Calculated properties

YMg2Be3Si3 [P-6m2] by r²SCAN → modulus of rigidity (G) 59 GPa, Young's modulus (Y) 142 GPa
vanadium beryllium germanide (VBeGe) [P63/mmc] by r²SCAN → magnetization M 0.00 μB per atom